Computed values

Calculations on Si₃H₈* dissociation to SiH₃SiHSiH₃* + H* over I-precovered (5.9 nm⁻²), Si-terminated C54-TiSi₂(111) (1.36 nm² cell) with rev-vdW-DF2 (remark: this method missed its lab check on clean surfaces' barriers; the layer has a lower arrangement that the search missed; it binds differently on the clean surface; the clean surface's value is doubtful) yield an energy of the transition state less that on the clean surface, both relative to the gas of 1.39 eV. Calculations on the splitting of surface-bound SiH₂I₂ into adsorbed SiHI₂ and one hydrogen adatom on the silicon-terminated (111) face of NiSi₂ precovered with 15.6 nickel atoms per square nanometer (1.15 nm² cell) with optB88-vdW//rev-vdW-DF2 (remark: the same calculation in rev-vdW-DF2 missed its lab check on clean surfaces' barriers; it binds differently on the clean surface; the top lies below the separated reactants or products) yield an energy of the transition state less that on the clean surface, both relative to the gas of -2.42 eV. With r2SCAN+rVV10//rev-vdW-DF2, we obtain for the reaction Ru(Me-amd)2(CO)2* + O* → Ru(CH3NC(CH3)NCH2)(Me-amd)(CO)2* + OH* on Ru(10-15) precovered with 5.9 O per nm² (1.69 nm² cell, Me-amd: N,N'-dimethylacetamidinate) (remark: the same calculation in rev-vdW-DF2 missed its lab check on clean surfaces' barriers; the layer rearranges into a higher form than its reference, and a lower one may exist; the search may have missed a lower arrangement of the layer; it binds differently on the clean surface; the clean surface's cell may differ in width) an energy of the transition state less that on the clean surface, both relative to the gas of 2.72 eV. With r2SCAN+rVV10//rev-vdW-DF2, we obtain for the reaction Mo(CH2CHCH2)Cp(CO)2* + O* → Mo(cyclo[CCHCHCHCH])(CH2CHCH2)(CO)2* + OH* on Mo(110) precovered with 9.1 O per nm² (1.75 nm² cell) (remark: the same calculation in rev-vdW-DF2 missed its lab check on clean surfaces' barriers; the clean surface's cell may differ in width) an energy of the transition state less that on the clean surface, both relative to the gas of 2.41 eV. Calculations on splitting of chemisorbed HCl into chlorine and hydrogen adatoms on Ir(111) pre-covered by chlorine at 7.8 atoms/nm² (1.03 nm² cell) with optB88-vdW//rev-vdW-DF2 (remark: the same calculation in rev-vdW-DF2 missed its lab check on clean surfaces' barriers; the search may have missed a lower arrangement of the layer; it binds differently on the clean surface) yield an energy of the transition state less that on the clean surface, both relative to the gas of 0.66 eV. With RPBE//rev-vdW-DF2, we obtain for the reaction Rh(C2H4)2(acac)* → Rh(C2H4)2* + acac* on Rh(211) precovered with 7.9 O per nm² (1.78 nm² cell, acac: acetylacetonate) (remark: the barrier may be too high, as the path starts above the reactants' lowest state; the saddle has no imaginary mode on a rigid slab; the layer rearranges into a higher form than its reference, and a lower one may exist; DFT didn't follow the whole path; it binds differently on the clean surface) an energy of the transition state less that on the clean surface, both relative to the gas of 2.76 eV. Calculations on the reaction SiH3CH3* → SiH2CH3* + H* on Si-terminated PtSi(011) (axes b < a < c) precovered with 4.4 PF3 per nm² (1.58 nm² cell) with optB88-vdW//rev-vdW-DF2 (remark: the same calculation in rev-vdW-DF2 missed its lab check on clean surfaces' barriers; the layer has a lower arrangement that the search missed; counts from the reactant's rearranged layer; the search may have missed a lower arrangement of the layer) yield an energy of the transition state less that on the clean surface, both relative to the gas of 0.17 eV. Calculations on SiH₄* → SiH₃* + H* on the Si-terminated tetragonal WSi₂(112) surface with 4.0 N(CH₃)₂/nm² preadsorbed (1.24 nm² cell) with RPBE//rev-vdW-DF2 (remark: it binds differently on the clean surface) yield an energy of the transition state less that on the clean surface, both relative to the gas of 0.80 eV. With RPBE//rev-vdW-DF2, we obtain for the reaction Ni(CH2CHCH2)(Cp)* → Ni(CH2CHCH)(Cp)* + H* on Ni/Si-terminated NiSi(111) precovered with 4.3 I per nm² (1.16 nm² cell) (remark: the layer rearranges into a higher form than its reference, and a lower one may exist; the clean surface was searched harder than the layer; it binds differently on the clean surface) an energy of the transition state less that on the clean surface, both relative to the gas of 0.96 eV. Calculations on the reaction SiHI2* → SiI2* + H* on Si-terminated Mo3Si(110) precovered with 14.8 N per nm² (1.35 nm² cell) with optB88-vdW//rev-vdW-DF2 (remark: the same calculation in rev-vdW-DF2 missed its lab check on clean surfaces' barriers; the layer has a lower arrangement that the search missed; the surface itself rearranges; counts from the reactant's rearranged layer; the top may be too high, as its layer is in a higher form than the reactant's; may include a further rebuilding of the surface; the top lies below the separated reactants or products) yield an energy of the transition state less that on the clean surface, both relative to the gas of 0.48 eV. With r2SCAN+rVV10//rev-vdW-DF2, we obtain for the reaction Co(acac)2* → Co(CH3C(O)CHC(CH2)O)(acac)* + H* on Co/Si-terminated CoSi(100) precovered with 5.1 CH3 per nm² (1.56 nm² cell, acac: acetylacetonate) (remark: the same calculation in rev-vdW-DF2 missed its lab check on clean surfaces' barriers; the energy of spin polarization is rev-vdW-DF2's; the slab's lower magnetic state isn't used; may be off by tenths of an eV, from the treatment of spin; may be bound too weakly, as this method favours another spin; it binds differently on the clean surface) an energy of the transition state less that on the clean surface, both relative to the gas of 2.91 eV. With rev-vdW-DF2, we obtain for adsorbed Si₃H₈ splitting into adsorbed SiH₃SiH₂ and adsorbed SiH₃ on the Si-terminated (101̄2) facet of NbSi₂, precovered with 7.8 CH₃ nm⁻² (1.53 nm² cell) (remark: this method missed its lab check on clean surfaces' barriers; the saddle has no imaginary mode on a rigid slab; the surface itself rearranges; the layer rearranges into a higher form than its reference, and a lower one may exist; may include a further rebuilding of the surface; it binds differently on the clean surface; the clean surface's value is doubtful; further bonds break past the saddle) an energy of the transition state less that on the clean surface, both relative to the gas of 2.21 eV.